DFT results

Q: What does DFT (PBEsol) give for ordered FeCo$_{2}$Si$_{0.25}$Ge$_{0.75}$ [Pm$\bar{3}$m]?
A: The energy of mixing from FeCo2Ge and FeCo2Si in the Fm-3m structure is 1.281 meV/atom.